According to r2SCAN, La2Ni17 (R-3m) has a D(E) averaged from about 0.4 eV below to about 0.4 eV above EF of 1.060 states/eV per atom, a spin polarization near the Fermi level of -66.39 % and a maximum local spin moment of 0.566 μ_B.

According to N12, Zr2Fe3Co (P63/mmc) has a D(E) averaged from about 0.4 eV below to about 0.4 eV above EF of 1.202 states/eV per atom, a spin polarization near the Fermi level of -18.11 % and a maximum local spin moment of 1.519 μ_B.

According to r²SCAN+SOC, MoN (I4/mmm) (on the lattice of CrN) has a D(E) averaged from about 0.4 eV below to about 0.4 eV above EF of 0.628 states/eV per atom.

At the r²SCAN+D3(BJ) level, Hf4Ni4BiSb3 (Fmm2) shows a D(E) averaged from about 0.4 eV below to about 0.4 eV above EF of 0.542 states/eV per atom.

At the optB88-vdW level, Ti5Mo3C2N2 (C2) (sheared by +6.75% between the [100] and [010] axes) shows a D(E) averaged from about 0.4 eV below to about 0.4 eV above EF of 0.614 states/eV per atom.

At the r2SCAN level, In5Ga2As2Sb5 (R3m) (pressurized to 2 GPa) shows a D(E) averaged from about 0.4 eV below to about 0.4 eV above EF of 0.046 states/eV per atom.

According to r²SCAN+D3(BJ), Ru2CuAl6 (C2/c) (-0.5% uniaxial strain along [010]) has a D(E) averaged from about 0.4 eV below to about 0.4 eV above EF of 0.443 states/eV per atom, a strain energy of 0.134 meV atom⁻¹ and a longitudinal stress in uniaxial tension (+) or compression (−) of -0.399 GPa.

According to HSE12s, Sc8ZrN6 (R-3) (pressurized to 4.5 GPa) has a D(E) averaged from about 0.4 eV below to about 0.4 eV above EF of 0.285 states/eV per atom.

At the optB88-vdW level, Pt2NiAgCo8 (P2/m) shows a D(E) averaged from about 0.4 eV below to about 0.4 eV above EF of 1.114 states/eV per atom, a spin polarization near the Fermi level of -62.62 % and a maximum local spin moment of 1.682 μ_B.

At the HISS level, TiNb2WCo2 (I4mm) ((001) biaxial strain, ε = -1.5%) shows a D(E) averaged from about 0.4 eV below to about 0.4 eV above EF of 0.597 states/eV per atom, a strain energy of 9.825 meV atom⁻¹ and an average in-plane stress (tensile positive) of -7.517 GPa.

At the optPBE-vdW level, LiAgCu4Ga2S8 (Amm2) (at 15 GPa) shows a D(E) averaged from about 0.4 eV below to about 0.4 eV above EF of 0.533 states/eV per atom.

At the AM05 level, Ba2Au6MgTl5 (Pm) shows a D(E) averaged from about 0.4 eV below to about 0.4 eV above EF of 0.411 states/eV per atom.